DFT results

At the MACE-MPA-0 (machine-learned potential) level, Zr3SnN [#63] shows a volume of 18.3 Å³/atom.
According to HSE06 hybrid DFT, CaHfN2 [#141] has an energy of formation of -1.53 eV/atom.